{"compound": "pyrite-type MgSe2", "space_group": "Pa-3", "system": "F at the Se position (FSe)", "method": "DD-RSH-CAM", "remark": "further charges may be stable", "(0/-1) defect level above the top of the valence band [eV]": 0.99, "(0/-1) defect level below the bottom of the conduction band [eV]": 2.04}
{"compound": "Ca5P3H", "space_group": "P63/mcm", "system": "(10-10) surface, ending in P over Ca", "method": "DFT (r2SCAN)", "depth of empty surface states below the conduction band minimum [eV]": 0.35, "direction-averaged surface stress (tensile positive) [N/m]": -0.1}
{"compound": "ZnGa2S4", "space_group": "P-42m", "system": "S on Ga's site, in the growth that favours it most", "method": "r2SCAN with HSE06 band edges", "defect formation energy ΔH_D,q (q = -3, E_F = E_V) [eV]": 9.29}
{"compound": "orthorhombic Mo2O11P2", "space_group": "Pnma", "system": "H interstitial (H_i)", "method": "r2SCAN with HSE06 band edges", "(+1/0) defect level above the top of the valence band [eV]": 3.25, "(+1/0) defect level below the bottom of the conduction band [eV]": 0.96}
{"compound": "dmitryivanovite (monocalcium aluminate)", "system": "N at the O position (NO), 4e site (0.21, 0.07, 0.04)", "method": "r2SCAN with HSE06 band edges", "ZPL energy for electron capture by the 0 charge state [eV]": 3.21, "reorganisation energy λ for electron capture by a centre of charge 0 [eV]": 1.26, "mean phonon energy E_ph for capture of an electron by the 0 charge state [meV]": 69, "lower limit of the Huang-Rhys parameter for electron capture at q = 0": 18.3, "classical nonradiative multiphonon (NMP) barrier for electron capture in charge state 0 [eV]": 0.75, "peak emission energy E_em for electron capture at charge 0 (if radiative) [eV]": 1.95}
{"compound": "zinc-blende InP", "space_group": "F-43m", "system": "Cd on In's site next to Sn on In's site", "method": "DFT (r2SCAN)", "E(d = 5.91 Å) − E(nearest pair) for q = 0 (lowest found) [eV]": 0.10}
{"compound": "orthorhombic BeCdS2", "space_group": "Pna2_1", "system": "N at the S position (NS), 4a position with (x, y, z) = (0.05, 0.6, 0.66)", "method": "r2SCAN with HSE06 band edges", "(+1/0) defect level above the top of the valence band [eV]": 0.55, "(+1/0) defect level below the bottom of the conduction band [eV]": 3.05, "(0/-1) defect level above the top of the valence band [eV]": 0.70, "(0/-1) defect level below the bottom of the conduction band [eV]": 2.90}
{"compound": "cubic AgCu4Zr", "space_group": "F-43m", "system": "tin dissolved at low concentration", "method": "DFT (r2SCAN)", "remark": "it replaces Ag; with a chemical potential of -0.14 eV for the replaced atom", "ΔH_sol (elemental solute reference) [eV]": -0.39}
{"compound": "YCrB4", "space_group": "Pbam", "system": "(100) surface, ending in B (out of YCrB2) over B, YCrB (out of YCrB2) and B", "method": "DFT (r2SCAN)", "outward relaxation of surface B atoms relative to the slab center [Å]": -0.32}
{"compound": "monoclinic In2Se3 (indium(III) selenide)", "space_group": "Cc", "system": "N at the Se position (NSe), 4a position with (x, y, z) = (0.14, 0.27, 0.9)", "method": "r2SCAN+rVV10 with HSE06 band edges", "remark": "further charges may be stable", "300 K emission peak width (FWHM) for capture of a CBM electron by the 0 charge state [eV]": 0.35}
{"compound": "CaBiO2F", "space_group": "P21/m", "system": "(001) surface, ending in Bi over O", "method": "DFT (r2SCAN)", "surface energy σ [J/m2]": 0.67}
{"compound": "NaBH4", "space_group": "P42/nmc", "system": "Sr on Na's site", "method": "r2SCAN with HSE06 band edges", "E_ZPL (hole capture, initial charge 0) [eV]": 6.46, "relaxation energy for hole capture in charge state 0 [eV]": 0.55, "mean phonon energy E_ph for capture of a hole by the 0 charge state [meV]": 111, "lower-bound estimate of the Huang–Rhys parameter S for hole trapping in charge state 0": 5.0, "classical barrier for nonradiative hole capture in charge state 0 [eV]": 15.76, "luminescence peak if a centre of charge 0 captures a hole radiatively [eV]": 5.90}
{"compound": "(13-3)-oriented monoclinic Zn3Te2Se surface", "space_group": "Cc", "system": "top layer Zn, then Zn4Te4Se2, from the bulk band edges", "method": "hybrid DFT (HSE06)", "ionization energy [eV]": 5.78}
{"compound": "(010)-oriented monoclinic HgCu2SiTe3Se surface", "space_group": "Cm", "system": "top layer CuTe, then HgSiTeSe, from the bulk band edges", "method": "r2SCAN+rVV10", "electron affinity [eV]": 4.92}
{"compound": "monoclinic Y4GeTe4", "space_group": "C2/m", "system": "Zr at the Y position (ZrY), 4i Wyckoff site with reduced coordinates (0.41, 0, 0.09)", "method": "hybrid DFT (HSE06)", "(+1/0) defect level above the top of the valence band [eV]": 0.17, "(+1/0) defect level below the bottom of the conduction band [eV]": 0.00}
{"compound": "(101)-oriented orthorhombic AgMgCa surface", "space_group": "Pnma", "system": "top layer CaAg, then Ca", "method": "DFT (r2SCAN)", "surface energy σ [J/m2]": 0.70}